Simulation summary

1. NaV$_2$O$_4$ (space group Cmcm): hybrid DFT (HSE06) calculated minimum direct band gap 1.11 eV